The point defect F_O in rutile TiO2 (P42/mnm, no. 136) (charge 0, spin 1/2, about Cs symmetry, nucleus: Ti with 5 O at 1.98 to 2.04 Å and 1 F at 2.08 Å, with the most spin) was studied in HSE06 (remark: hardly checked against measurements for such a metal; much of the isotropic part may be the PAW potential's error; the orbital term is left out, and may be large), where its isotropic hyperfine parameter a for ⁴⁷Ti equals 34.7 MHz.